First-principles data

formula	case	theory	remark	result
rutile TiO2/HfO2 (101) superlattice	1 and 1 cation planes in turn, stress-free, space group Pc, the ideal rutile cell's axes, single domain at 0 K and fixed strain	DFT (LDA)	the same calculation in r2SCAN+rVV10 missed its lab check; the cell is polar, so this may be a frozen ferroelectric's response; undoped rutile TiO2 comes out much too soft	dielectric constant κ normal to the layers, averaged over the field range ±1 MV/cm 50.1; field-induced out-of-plane polarization at 1 MV/cm 4.35 μC/cm2; energy storage density at 1 MV/cm perpendicular to the layers 2.17 J/cm³
TiO2:La,Ta (rutile, 1 La_Ti + 1 Ta_Ti in 8 f.u.)	lowest arrangement found, stress-free, space group P1, the ideal rutile cell's axes a ≤ b, single domain at 0 K and fixed strain	r2SCAN+rVV10 with PBEsol's Born charges and ε∞	this method missed its lab check; the rutile cell is partly reconstructed; the cell is polar, so this may be a frozen ferroelectric's response; undoped rutile TiO2 comes out much too soft	relative permittivity ε_r in the c direction from the D–E chord between ±1 MV/cm 50.5; induced polarization P_ind at E = 1 MV/cm (along c, stiffer polarity) 4.19 μC/cm2; stored energy density U for a 1 MV/cm field in the less polarizable sense of the c axis 2.06 J/cm³; change in c-axis polarization on applying 1 MV/cm along c with the softer polarity 4.57 μC/cm2; electrostatic energy density stored under a field of 1 MV/cm applied in the softer sense of the c axis 2.33 J/cm³
perovskite SrTiO3 with 1 Zr for Ti in 4 formula units	(001) film at +2% biaxial strain, space group P1, pseudocubic axes a ≤ b, single domain at 0 K and fixed strain	DFT-PBEsol	the same calculation in r2SCAN+rVV10 missed its lab check; for one orientation of the dopants; seems to include a switch that may be irreversible; the cell is polar, so this may be a frozen ferroelectric's response; omits the quantum motion that keeps real SrTiO3 non-polar	effective dielectric constant perpendicular to the film plane over a ±1 MV/cm field range 172; change in out-of-plane polarization from 0 to 1 MV/cm, for the stiffer sign of the field 4.73 μC/cm2; out-of-plane energy storage density at 1 MV/cm (stiffer polarity) 2.20 J/cm³
rutile TiO2/SnO2 (001) superlattice	2 and 2 cation planes in turn, stress-free, space group P-421m, the ideal rutile cell's axes a ≤ b, single domain at 0 K and fixed strain	r2SCAN+rVV10 with PBEsol's Born charges and ε∞	this method missed its lab check; undoped rutile TiO2 comes out much too soft	dielectric constant κ normal to the layers, averaged over the field range ±1 MV/cm 25.0; field-induced out-of-plane polarization at 1 MV/cm 2.13 μC/cm2; energy storage density at 1 MV/cm perpendicular to the layers 1.06 J/cm³
perovskite cell of 4 SrTiO3 units with 3 of its strontium atoms replaced by barium	lowest arrangement found, (111) film at 0% biaxial strain, space group Pm, pseudocubic axes a ≤ b ≤ c, single domain at 0 K and fixed strain	DFT (LDA)	the same calculation in r2SCAN+rVV10 missed its lab check; for one orientation of the dopants; seems to include a switch that may be irreversible; the cell is polar, so this may be a frozen ferroelectric's response; omits the quantum motion that keeps real SrTiO3 non-polar	effective dielectric constant perpendicular to the film plane over a ±1 MV/cm field range 363; change in out-of-plane polarization from 0 to 1 MV/cm, for the stiffer sign of the field 21.66 μC/cm2; out-of-plane energy storage density at 1 MV/cm (stiffer polarity) 4.12 J/cm³
SrTiO3 (perovskite, 4 f.u.) with 1 Bi-for-Sr and 1 Na-for-Sr substitutions	lowest arrangement found, stress-free, space group Pm, pseudocubic axes a ≤ b ≤ c, single domain at 0 K and fixed strain	DFT-PBEsol	the same calculation in r2SCAN+rVV10 missed its lab check; the cell is polar, so this may be a frozen ferroelectric's response; omits the quantum motion that keeps real SrTiO3 non-polar	b-axis large-signal dielectric constant κ for a ±1 MV/cm field swing 95.3; change in polarization along b on applying 1 MV/cm 8.35 μC/cm2; stored energy density at 1 MV/cm along the b axis 4.16 J/cm³
RP-structured Sr5Ti4O13	stress-free, space group Ccc2, the ideal Ruddlesden-Popper cell's axes a ≤ b, single domain at 0 K and fixed strain	DFT-PBEsol	the same calculation in r2SCAN+rVV10 missed its lab check; functionals disagree on whether it's polar; the soft mode is very sensitive to the pseudopotentials; seems to include a switch that may be irreversible; the cell is polar, so this may be a frozen ferroelectric's response	b-axis large-signal dielectric constant κ for a ±1 MV/cm field swing 191; electric-field-induced polarisation at 1 MV/cm along the stiffer of +b and −b 13.80 μC/cm2; stored energy density ∫E dP from 0 to 1 MV/cm along b, on the stiffer side of the P–E curve 4.77 J/cm³; induced polarization ΔP at E = 1 MV/cm in the more polarizable sense of b 19.83 μC/cm2; charged energy density for a b-axis field of 1 MV/cm with the dielectrically softer polarity 4.70 J/cm³
Al-doped rutile TiO2 with 2 Al replacing Ti and 1 O vacancy per 16 formula units	lowest arrangement found, (001) film at +1% biaxial strain, space group Cm, the ideal rutile cell's axes a ≤ b, single domain at 0 K and fixed strain	r2SCAN+rVV10 with PBEsol's Born charges and ε∞	this method missed its lab check; the rutile cell can't hold a distortion that may lower it; functionals disagree on whether it's polar; seems to include a switch that may be irreversible; the cell is polar, so this may be a frozen ferroelectric's response; undoped rutile TiO2 comes out much too soft	effective dielectric constant perpendicular to the film plane over a ±1 MV/cm field range 238; change in out-of-plane polarization from 0 to 1 MV/cm, for the stiffer sign of the field 16.57 μC/cm2; out-of-plane energy storage density at 1 MV/cm (stiffer polarity) 5.97 J/cm³
SrTiO3 in its perovskite form	(111) film at -2% biaxial strain, space group P-1, pseudocubic axes a ≤ b ≤ c, single domain at 0 K and fixed strain	DFT-PBEsol	the same calculation in r2SCAN+rVV10 missed its lab check; omits the quantum motion that keeps real SrTiO3 non-polar	effective dielectric constant perpendicular to the film plane over a ±1 MV/cm field range 252; change in out-of-plane polarization from 0 to 1 MV/cm 22.24 μC/cm2; stored energy density at an out-of-plane field of 1 MV/cm 7.36 J/cm³
perovskite cell of 4 SrTiO3 units with 1 of its titanium atoms replaced by hafnium	(001) film clamped to the lattice of LaNiO3, space group P4, pseudocubic axes a ≤ b, single domain at 0 K and fixed strain	DFT-PBEsol	the same calculation in r2SCAN+rVV10 missed its lab check; for one orientation of the dopants; the cell is polar, so this may be a frozen ferroelectric's response; omits the quantum motion that keeps real SrTiO3 non-polar	effective dielectric constant perpendicular to the film plane over a ±1 MV/cm field range 42.0; change in out-of-plane polarization from 0 to 1 MV/cm, for the stiffer sign of the field 3.43 μC/cm2; out-of-plane energy storage density at 1 MV/cm (stiffer polarity) 1.67 J/cm³
RP-structured Ba2ZrO4	stress-free, space group P42/ncm, the ideal Ruddlesden-Popper cell's axes a ≤ b, single domain at 0 K and fixed strain	DFT (LDA)	not checked against measurements; functionals give different space groups	b-axis large-signal dielectric constant κ for a ±1 MV/cm field swing 46.9; change in polarization along b on applying 1 MV/cm 4.06 μC/cm2; stored energy density at 1 MV/cm along the b axis 2.02 J/cm³
Ruddlesden-Popper Sr2TiO4 with 2 K for Sr and 2 Ta for Ti in 4 formula units	lowest arrangement found, stress-free, space group Cm, the ideal Ruddlesden-Popper cell's axes a ≤ b, single domain at 0 K and fixed strain	DFT-PBEsol	the same calculation in r2SCAN+rVV10 missed its lab check; functionals disagree on whether it's polar; seems to include a switch that may be irreversible; the cell is polar, so this may be a frozen ferroelectric's response; its symmetry isn't settled	b-axis large-signal dielectric constant κ for a ±1 MV/cm field swing 122; electric-field-induced polarisation at 1 MV/cm along the stiffer of +b and −b 7.50 μC/cm2; stored energy density ∫E dP from 0 to 1 MV/cm along b, on the stiffer side of the P–E curve 2.87 J/cm³; induced polarization ΔP at E = 1 MV/cm in the more polarizable sense of b 13.92 μC/cm2; charged energy density for a b-axis field of 1 MV/cm with the dielectrically softer polarity 3.12 J/cm³
TiO2 (anatase, 8 f.u.) with Sc on 1 of the Ti sites and 1 H in interstitial positions	lowest arrangement found, stress-free, space group Cm, the ideal anatase cell's axes a ≤ b, single domain at 0 K and fixed strain	r2SCAN+rVV10 with PBEsol's Born charges and ε∞	this method missed its lab check	large-signal ε_r (E ∥ a, ±1 MV/cm) 53.3; induced polarization along the a axis at 1 MV/cm for the stiffer field polarity 4.54 μC/cm2; stored energy density at 1 MV/cm along a (stiffer field polarity) 2.23 J/cm³; polarization change ΔP along a under 1 MV/cm applied in the dielectrically softer sense 4.73 μC/cm2; stored energy density ∫E dP from 0 to 1 MV/cm along a, in the softer sense 2.36 J/cm³
TiO2:La,Mo (rutile, 2 La_Ti + 1 Mo_Ti in 8 f.u.)	lowest arrangement found, stress-free, space group P1, the ideal rutile cell's axes a ≤ b, single domain at 0 K and fixed strain	DFT-PBEsol	the same calculation in r2SCAN+rVV10 missed its lab check; the rutile cell is partly reconstructed; the cell is polar, so this may be a frozen ferroelectric's response; undoped rutile TiO2 comes out much too soft	b-axis large-signal dielectric constant κ for a ±1 MV/cm field swing 43.0; electric-field-induced polarisation at 1 MV/cm along the stiffer of +b and −b 3.56 μC/cm2; stored energy density ∫E dP from 0 to 1 MV/cm along b, on the stiffer side of the P–E curve 1.72 J/cm³; induced polarization ΔP at E = 1 MV/cm in the more polarizable sense of b 3.88 μC/cm2; charged energy density for a b-axis field of 1 MV/cm with the dielectrically softer polarity 1.93 J/cm³
Ruddlesden-Popper Sr2TiO4 with 2 Sn for Ti in 4 formula units	lowest arrangement found, stress-free, space group Cmmm, the ideal Ruddlesden-Popper cell's axes a ≤ b, single domain at 0 K and fixed strain	r2SCAN+rVV10 with PBEsol's Born charges and ε∞	this method missed its lab check; its symmetry isn't settled	b-axis large-signal dielectric constant κ for a ±1 MV/cm field swing 29.0; change in polarization along b on applying 1 MV/cm 2.48 μC/cm2; stored energy density at 1 MV/cm along the b axis 1.24 J/cm³
RP-structured Sr5Ti4O13	(001) film clamped to the lattice of SrRuO3, space group C2/c, the ideal Ruddlesden-Popper cell's axes a ≤ b, single domain at 0 K and fixed strain	DFT (LDA)	the same calculation in r2SCAN+rVV10 missed its lab check; functionals disagree on whether it's polar	effective dielectric constant perpendicular to the film plane over a ±1 MV/cm field range 42.5; change in out-of-plane polarization from 0 to 1 MV/cm 3.67 μC/cm2; stored energy density at an out-of-plane field of 1 MV/cm 1.84 J/cm³